Cu [No. 225], decohesion at a (111) layer of silver atoms substituting for copper, 1 Ag per 2 primitive in-plane unit cells (planar density 9.04 × 10¹⁴ cm⁻²), electrically neutral cell, fracture plane between layers initially 2.06 Å apart / r2SCAN / rigid separation energy in the large-separation limit 2.564 J m⁻²